{"formula": "M-phase (P21/c) ZrO2 (010) film with 6 layers of metal ions and vacuum on both sides", "case": "in-plane lattice relaxed, with areas as cut, bare", "xc": "r2SCAN+rVV10", "remark": "not checked against measurements", "mean cation Bader charge in cation layer 1 (counted from the surface, mean of both faces) [e]": 2.62, "mean cation Bader charge in cation layer 2 (counted from the surface, mean of both faces) [e]": 2.66, "mean cation Bader charge in cation layer 3 (counted from the surface, mean of both faces) [e]": 2.67}
{"formula": "unsupported 4-cation-layer Hf0.5Zr0.5O2 (101) slab cleaved from the tetragonal P42/nmc phase", "case": "indexed on a 3.6 × 3.6 × 5.2 Å cell, Hf and Zr in alternate planes, bare", "xc": "r2SCAN+rVV10", "remark": "not checked against measurements", "mean cation Bader charge in cation layer 1 (counted from the face with the higher vacuum level) [e]": 2.67, "mean cation Bader charge in cation layer 2 (counted from the face with the higher vacuum level) [e]": 2.69, "mean cation Bader charge in cation layer 3 (counted from the face with the higher vacuum level) [e]": 2.69, "mean cation Bader charge in cation layer 4 (counted from the face with the higher vacuum level) [e]": 2.67}
{"formula": "unsupported 8-cation-layer HfO2 (100) slab cleaved from the tetragonal P42/nmc phase", "case": "indexed on a 3.6 × 3.6 × 5.2 Å cell, at +3% biaxial strain, bare", "xc": "r2SCAN+rVV10", "remark": "not checked against measurements; the film left that phase as it relaxed, and what it became depends on the search", "mean cation Bader charge in cation layer 1 (counted from the surface, mean of both faces) [e]": 2.61, "mean cation Bader charge in cation layer 2 (counted from the surface, mean of both faces) [e]": 2.63, "mean cation Bader charge in cation layer 3 (counted from the surface, mean of both faces) [e]": 2.64, "mean cation Bader charge in cation layer 4 (counted from the surface, mean of both faces) [e]": 2.65}